Computed values

Q: What does binary-encounter-Bethe (BEB) theory on G0W0 levels//ωB97X-D3(BJ) give for gaseous GeFI3 (name: fluorotriiodogermane) (remark: not checked against measurements)?
A: The total ionization cross section at an incident electron energy of 100 eV is 18.0 Å², the total ionization cross section at an incident electron energy of 200 eV is 13.4 Å², the total ionization cross section at an incident electron energy of 500 eV is 7.53 Å² and the total ionization cross section at an incident electron energy of 1000 eV is 4.48 Å².

Q: What does r2SCAN+rVV10 give for the etch step (*Ge)Si(OH)3 + H2O(g) → *GeH + Si(OH)4(g) (H2O breaking the last Si-Ge back bond) on (111)-oriented germanium in which every top surface atom carries one H atom (1.25 nm² surface cell) (remark: so low a frequency is only rough)?
A: The transition-state imaginary frequency ν‡ (lower limit) is 114 cm^-1.

Task: estimate the PBEsol result for the step running along the [-12-10] direction on the (10-10) facet of Co [P63/mmc] (vicinal surface: (30-31), unreconstructed, step height: one layer, terrace width: 11.9 Å, terrace termination: short d12, edge termination: lowest PBEsol energy, min. CN: 8 (Co)) (remark: such dipoles came out smaller than the few measured ones).
Answer: dipole moment per step-edge period μ_step (positive for a work function decrease) -0.022 D

Q: What does DD-PBE0 on HSE06 geometries give for Au on Si's site next to Se on Si's site in diamond cubic Si [Fd-3m] (charge +2, spin 1/2, about Cs symmetry, nucleus: Au with 3 Si at 2.41 to 2.43 Å and 1 Se at 2.71 Å, part of the defect, 2.41 Å from the atom with the most spin) (remark: transition-metal guests' couplings missed their lab check)?
A: The isotropic hyperfine parameter a for ¹⁹⁷Au is -31.8 MHz and the axial hyperfine constant b of the ¹⁹⁷Au nucleus (where A∥ = a + 2b) is 17.0 MHz.